Compound; Symmetry; System; Functional; Remark; Result
2H-molybdenum disulfide; P6_3/mmc; Pd replacing Mo, optimal growth conditions for doping, Pd at -0.85 eV and Mo at -2.79 eV on a chemical-potential scale where the pure elements are 0; r2SCAN+rVV10 with HSE06 band edges; "the defect may not keep this charge in a larger cell; not checked against measurements"; formation energy E_f of the defect with charge -3 for a Fermi level at the top of the valence band 7.22 eV
cubic perovskite strontium titanate; -; Co replacing Ti, optimal growth conditions for doping, Co at -1.92 eV and Ti at -8.87 eV on a chemical-potential scale where the pure elements are 0; r2SCAN with HSE06 band edges; "the defect may not keep this charge in a larger cell; not checked against measurements"; formation energy E_f of the defect with charge +3 for a Fermi level at the top of the valence band -0.74 eV
ferroelectric LiTaO3; R3c; interstitial Mo, with the pure elements as reservoirs; HSE; "a lower state may be missing; a hybrid suits this metal reservoir poorly; not checked against measurements"; formation energy E_f of the defect with charge 0 for a Fermi level at the top of the valence band 4.31 eV
tetragonal barium titanate; P4mm; N replacing O, 2c Wyckoff site, 2-fold coordinated by titanium at 1.99 Å on average, optimal growth conditions for incorporation, nitrogen and oxygen chemical potentials of -1.03 and -4.11 eV relative to the pure elements; r2SCAN with HSE06 band edges; "the perfect host is probably unstable at 0 K; not checked against measurements"; "formation energy E_f of the defect with charge +4 for a Fermi level at the top of the valence band -2.83 eV; formation energy E_f of the defect with charge +3 for a Fermi level at the top of the valence band -1.76 eV; formation energy E_f of the defect with charge +2 for a Fermi level at the top of the valence band -0.58 eV; formation energy E_f of the defect with charge +1 for a Fermi level at the top of the valence band 0.82 eV; formation energy E_f of the defect with charge 0 for a Fermi level at the top of the valence band 2.09 eV; formation energy E_f of the defect with charge -1 for a Fermi level at the top of the valence band 3.58 eV"